First-principles data

Crystal; Space group; Case; Functional; Result
hafnium zirconium oxide (HfZrO₄); Pc, no. 7; Ga_{Hf}–Ga_{Hf} pair, polar orthorhombic phase, Hf and Zr in alternate (001) planes, charge -2, atom: Ga with 6 O at 1.92 to 2.26 Å, part of the defect; r²SCAN; net Bader charge on Ga in the ground state 1.99 e
cubic GaAs; -; Ga_{As}–Liᵢ pair, charge -1, atom: Ga with 4 Ga at 2.34 to 2.41 Å and 1 Li at 2.43 Å, part of the defect; r²SCAN; "net Bader charge on Ga in the ground state -0.19 e; defect-induced change in the Bader charge on gallium -0.86 e"
zinc-blende GaP; F-43m; vacancy of Ga next to a vacancy of P, charge -2; r²SCAN; "average net Bader charge of 2 gallium atoms at a distance of 2.6 Å from the defect centre 0.55 e; average net Bader charge of 2 phosphorus atoms at a distance of 2.7 Å from the defect centre -0.69 e; atoms-in-molecules (AIM) charge of one phosphorus atom 2.8 Å from the defect's center -0.70 e; atoms-in-molecules (AIM) charge of one gallium atom 3.2 Å from the defect's center 0.71 e; average net Bader charge of 2 phosphorus atoms at a distance of 3.8 Å from the defect centre -0.79 e; average net Bader charge of 2 gallium atoms at a distance of 3.9 Å from the defect centre 0.77 e"
one Ga atom on suspended single-layer 1H-WSe₂ with one O substituting for Se on the upper side; -; where it lands from above; r2SCAN+rVV10; "electrons lost by Ga according to Bader charge analysis 0.73 e; minimum Ga–O distance 2.03 angstrom"